Simulation summary

Q: What does r²SCAN+rVV10 give for a (112)-oriented surface of Pa₂Te₃Th [Cmcm] (remark: perhaps lowered by a distortion)?
A: The surface energy is 0.85 J/m².

Q: What does r²SCAN give for a (111)-oriented surface of Ga₂PdTe₄ [I4/m] (remark: may be polar)?
A: The surface energy is 0.43 J/m².

Q: What does r²SCAN+rVV10 give for a (112)-oriented surface of Cl₆RbV [C2/c] (remark: may be polar)?
A: The surface energy is 0.22 J/m².

Task: estimate the r²SCAN result for the (110) surface of YbNiSi2 [Cmcm] (no spin).
Answer: surface energy 1.46 J/m²

Task: estimate the r²SCAN+rVV10 result for a (0001)-oriented surface of In₂Se₂SnTe₂ [P3̄m1].
Answer: surface energy 0.12 J/m²

Q: What does r²SCAN give for a (201̄)-oriented surface of Cs₃Sb₈Ta [C2]?
A: The surface energy is 0.09 J/m².

Q: What does r²SCAN give for a (021)-oriented surface of PtScZn [Cmcm]?
A: The surface energy is 1.48 J/m².

Q: What does r²SCAN give for a (103)-oriented surface of lanthanum titanium oxynitride [Ima2]?
A: The surface energy is 1.45 J/m².